Q: What does DFT (r2SCAN) give for the point defect Mn_Cu in CuY₃GeSe₇ (space group P6₃, no. 173) (1 in 4)?
A: The unit cell dimension a is 10.16 Å, the c-axis length is 6.382 Å, the avg. dopant–NN distance (3 neighbors) is 2.512 Å and the ΔV_atom/V_atom is 1.112 %.

Q: What does DFT (r2SCAN) give for Nb₂HfP (space group Cmcm, no. 63)?
A: The unit cell dimension a is 3.511 Å, the b-axis length is 9.903 Å and the c-axis length is 8.017 Å.

Task: estimate the DFT (r2SCAN) result for K2RuBr6 (space group Fm-3m).
Answer: unit cell dimension a 10.32 Å

Task: estimate the DFT (r2SCAN) result for Pb₇S₃Se₃Te (space group P1, no. 1).
Answer: unit cell dimension a 4.344 Å, b-axis length 9.706 Å and c-axis length 10.63 Å